Calculated properties

Formula; Space group; Case; Functional; Result
Ti3Ge; Pm-3n; Ga substituting for Ge, 1 in 8; HSEsol; density of states within about 0.4 eV of the Fermi level 0.994 states/eV per atom
Sr3Ag3Zn7Ga; P1; dopants far apart; HSE12s; density of states within about 0.4 eV of the Fermi level 0.382 states/eV per atom
Zr2FeAl3; R-3m; neutral Zr-on-Fe antisite, 24-atom cell; HSE06; "density of states within about 0.4 eV of the Fermi level 0.402 states/eV per atom; largest spin moment on one atom 2.897 μB"
Mo2IrRh; Pmm2; Mo_Rh⁰, 32 atoms/cell; v2-sregTM; density of states within about 0.4 eV of the Fermi level 0.830 states/eV per atom
La2Pd3AgP4; C222; Au substituting for Pd (4-fold site), 1 in 9; r²SCAN; density of states within about 0.4 eV of the Fermi level 0.316 states/eV per atom
MnAl6; Cmcm; -; optB88-vdW; density of states within about 0.4 eV of the Fermi level 0.324 states/eV per atom
C11b Cr2Al; I4/mmm; V substituting for Al, 1 in 9; r²SCAN; density of states within about 0.4 eV of the Fermi level 0.697 states/eV per atom
Ta4HfV3C6; P1; -; PBEsol; "density of states within about 0.4 eV of the Fermi level 0.452 states/eV per atom; energy of mixing from Ta2V2C3 and Ta2Hf2C3 in the C2/m structure 39.08 meV/atom"
NbO; Pm-3m; Cu substituting for Nb, 1 in 12; AM05+U; density of states within about 0.4 eV of the Fermi level 0.418 states/eV per atom
L12 CrPt3; Pm-3m; Au_Cr, dopant: Au, 12.5%; r²SCAN; "density of states within about 0.4 eV of the Fermi level 1.092 states/eV per atom; spin polarisation near the Fermi level 42.94 %; net spin moment of the cell 20.52 μB; largest spin moment on one atom 3.216 μB"
Zr4NiCu; P4/mcc; -; PBEsol; density of states within about 0.4 eV of the Fermi level 1.158 states/eV per atom
Mg2B; P-3m1; -; r²SCAN; "density of states within about 0.4 eV of the Fermi level 0.268 states/eV per atom; shear modulus (Hill average) 44.85 GPa; Young's modulus (Hill average) 110.5 GPa; elastic constant C11 190.8 GPa; elastic constant C12 35.55 GPa; elastic constant C13 20.74 GPa"
Mg3Ru3Ga2B; P31m; -; PBEsol; density of states within about 0.4 eV of the Fermi level 0.542 states/eV per atom
Zn7Al; Fm-3m; -; LDA (VWN); density of states within about 0.4 eV of the Fermi level 0.308 states/eV per atom
Ca3AuAl3Ge2; P31m; neutral Ca vacancy, 27-atom cell; PBEsol; density of states within about 0.4 eV of the Fermi level 0.300 states/eV per atom
Ta5Nb2Ni6; R-3m; -; mBEEF; density of states within about 0.4 eV of the Fermi level 0.945 states/eV per atom